Task: estimate the HSE06 result for Al₂Ga₂In₃Sb₇ (R3m).
Answer: computed bandgap energy 0.40 eV

Q: What does HSE06 give for GaCdCrF₆ (P312)?
A: The computed bandgap energy is 4.67 eV.

Task: estimate the SCAN+rVV10 result for ZnPt₂Sc (I4/mmm) (-1.5% [100] uniaxial strain).
Answer: computed bandgap energy 0.00 eV

Task: estimate the HSE06 result for InAl2Sn (Fm-3m).
Answer: computed bandgap energy 0.00 eV

Q: What does HSE06 give for AlMg (Cmcm)?
A: The computed bandgap energy is 0.00 eV.
In experiments on AlMg (phase not stated), the band gap is 0 eV (metallic, no gap).

Q: What does HISS+SOC give for GaCu₂Zr (Fm3̄m)?
A: The computed bandgap energy is 0.00 eV.

Task: estimate the PBEsol result for ordered Ta₀.₅Nb₀.₅As₀.₅P₀.₅ (Pmm2) (under biaxial strain of -2% in the (001) plane).
Answer: computed bandgap energy 0.00 eV

Q: What does HSE06 give for SrBa₂SO₆ (Fm3̄m)?
A: The computed bandgap energy is 5.60 eV.

Q: What does LDA give for ordered Cd₀.₅Hg₀.₅Te (P4̄m2) (2/2 SL)?
A: The computed bandgap energy is 0.00 eV.

Task: estimate the PBEsol result for Ru2CuAg (Pmmm) (on the lattice of Ru2IrAg).
Answer: computed bandgap energy 0.00 eV

Q: What does HSE12 give for EuC₂ (europium dicarbide) (I4/mmm) (remark: doubtful)?
A: The computed bandgap energy is 0.81 eV.

Task: estimate the HSE06 result for Pd₂La₂SiAs (P6̄m2).
Answer: computed bandgap energy 0.00 eV

Q: What does HISS give for Ga₂CoSe₄ (I4̄2m) (under biaxial strain of +1.5% in the (001) plane, other dimensions fixed)?
A: The computed bandgap energy is 2.68 eV.

Q: What does rev-vdW-DF2 give for ordered PbS₀.₂₅Se₀.₇₅ (R3̄m)?
A: The computed bandgap energy is 0.24 eV.

Task: estimate the PBEsol+D3 result for Ag2CdSiSeTe3 (Cm).
Answer: computed bandgap energy 0.68 eV

Q: What does optB88-vdW give for cubic perovskite BZO (+2% uniaxial deformation along [001], cell otherwise fixed)?
A: The computed bandgap energy is 3.13 eV.
As measured, unstrained BaZrO3 (cubic perovskite, Pm-3m) has a band gap of 5.3 eV.

Q: What does r²SCAN give for PbGaIO₆ (P312) (under biaxial strain of +1% in the (0001) plane, other dimensions fixed)?
A: The computed bandgap energy is 2.24 eV.

Task: estimate the vdW-DF3-opt1 result for ordered Rb₀.₅Cs₀.₅AgTe (C2/m).
Answer: computed bandgap energy 0.38 eV

Task: estimate the HSE06 result for CaB₂TiO₆ (R3̄c) (same cell size and shape as CaB₂HfO₆).
Answer: computed bandgap energy 4.74 eV

Task: estimate the HSE06 result for wurtzite indium(III) antimonide (remark: doubtful: the gap is so narrow that the bands may be crossed or inverted).
Answer: computed bandgap energy 0.11 eV
Experimentally, InSb (sphalerite, F-43m) has a band gap of 0.17 eV (300 K, direct).

Q: What does PBEsol give for ordered InP₀.₅As₀.₂₅Sb₀.₂₅ (I4̄)?
A: The computed bandgap energy is 0.00 eV.

Task: estimate the r2SCAN+D3(BJ) result for Au₂HPS₄ (P1).
Answer: computed bandgap energy 2.13 eV

Q: What does HSE06 give for La₂Al (P4/mmm)?
A: The computed bandgap energy is 0.00 eV.

Task: estimate the HSE12s result for Ba₂P (Pnnm).
Answer: computed bandgap energy 0.00 eV

Q: What does DD-RSH-CAM give for Ag₂CaGeS₄ (I222) (+1.5% uniaxial deformation along [100], cell otherwise fixed)?
A: The computed bandgap energy is 1.79 eV.

Q: What does PBEsol give for ZnMg₂O₃ (C2/c)?
A: The computed bandgap energy is 2.61 eV.

Task: estimate the HSE12s+SOC result for Ir2In2B (C2/m).
Answer: computed bandgap energy 0.00 eV

Q: What does vdW-DF-cx give for In3B2NAs4 (R3m)?
A: The computed bandgap energy is 0.00 eV.

Task: estimate the HSE06 result for Ba₄Ge₃O₁₀ (I4/mmm).
Answer: computed bandgap energy 2.00 eV

Q: What does r²SCAN give for CaFeO₄ (calcium ferrate(VI)) (I4₁/a)?
A: The computed bandgap energy is 1.32 eV.

Task: estimate the TASK result for Al₃Ba₂Ge (P6̄m2).
Answer: computed bandgap energy 0.00 eV

Task: estimate the mTASK result for BiKO₂ (C2/c).
Answer: computed bandgap energy 3.11 eV